Simulation summary

## wurtzite AlN, complex of a C substitutional on N and a Sc substitutional on Al (C$_{\mathrm{N}}$–Sc$_{\mathrm{Al}}$), charge 0, spin 1/2, about C3v symmetry, nucleus: Al with 4 N at 1.90 to 1.91 Å, 2.84 Å from the atom with the most spin
r²SCAN on HSE06 geometries results
quadrupole coupling constant C$_{Q}$(²⁷Al): 2.75 MHz
Voronoi spin population of the atom: 0.001 electrons